Calculated properties

transition-state theory on optB88-vdW//r²SCAN+rVV10 gives the reaction C8H11O2Si* + H2 → C8H12O2Si + H* at a full inhibitor layer of trimethoxy(phenyl)silane (bound by SiPh(OMe)3 + H* → SiC8H11O2* + CH4O; 2.1 per nm²) on a-SiO₂ slab with 4.1 surface OH per nm² (10 Pa gas pressure, 1.45 nm² cell) (remark: r2SCAN+rVV10 missed its lab check on layers' densities and losses; one patch of a glass that a learned potential made; the slab has a lower form) an E_a(from adsorbed state, 250 °C) in the Arrhenius rate law of 2.63 eV, a log10 k_fwd (k_fwd in s⁻¹, adsorbed reactant) at 250 °C of -16.2, a log k_b (base 10, backward reaction, s⁻¹) at 250 °C of -0.5, a k_B T² d ln k_des/dT for the gaseous product at 250 °C of 0.90 eV, a log10 of the desorption rate constant of the gaseous product in s⁻¹ at 250 °C of 10.2 and a log10 γ (γ = reaction probability per collision) at 250 °C of -28.4. transition-state theory on HSE06-D3(BJ)//r²SCAN+rVV10 predicts that the reaction MoO2Br* + H2 → MoHO2* + HBr on N-bound MoO₂Br fragment from the reaction of MoO₂Br₂ with surface N-H (byproduct HBr) on amorphous Si₃N₄ having 4.3 NH₂ and 4.3 NH per nm² (10 Pa gas pressure, 1.16 nm² cell) (remark: not checked against measurements; its edge-sharing tetrahedra may be unusually reactive; one patch of a glass that a learned potential made; the precursor's own reaction is doubtful; the slab has a lower form) has an E_a(from adsorbed state, 250 °C) in the Arrhenius rate law of 1.12 eV, a log10 k_fwd (k_fwd in s⁻¹, adsorbed reactant) at 250 °C of -0.8 and a log10 γ (γ = reaction probability per collision) at 250 °C of -13.3. transition-state theory on r²SCAN+rVV10 predicts that the reaction O-H* + MoO2Cl2 → O-MoO2Cl* + HCl at a full inhibitor layer of trichloro(propyl)silane (bound by Si(nPr)Cl3 + H* → SiC3H7Cl2* + HCl; 2.7 per nm²), less one molecule per cell, on a-Al₂O₃ slab with 7.2 surface OH per nm² (10 Pa gas pressure, 1.11 nm² cell) (remark: not checked against measurements; a higher saddle may lie on the way; one patch of a glass that a learned potential made; the slab has a lower form; with estimated vibrations) has an E_a(from adsorbed state, 400 °C) in the Arrhenius rate law of 0.76 eV, a log10 of the pre-exponential factor for the reaction from the adsorbed state in s⁻¹ at 400 °C of 13.2, a log10 k_fwd (k_fwd in s⁻¹, adsorbed reactant) at 400 °C of 7.5, a log k_b (base 10, backward reaction, s⁻¹) at 400 °C of 9.1 and a log10 γ (γ = reaction probability per collision) at 400 °C of -2.3.